Computed values

monoclinic Hf$_{0.5}$Zr$_{0.5}$O$_{2}$, space group P21/c, lattice-matched to the polar phase's (111) plane under -2% biaxial strain, own minimum-energy orientation, cation disorder from a single Hf$_{16}$Zr$_{16}$O$_{64}$ SQS by DFT (r2SCAN) (remark: not checked against measurements; the monoclinic phase is strongly distorted) → theoretical band gap 4.80 eV
perovskite SrTiO$_{3}$:Hf (1 Hf_Ti per 4 f.u.), (001) film coherently strained to SrMoO$_{3}$, space group P1 by DD-PBE0 on r2SCAN+rVV10 geometries (remark: not checked against measurements; for one orientation of the dopants) → theoretical band gap 4.02 eV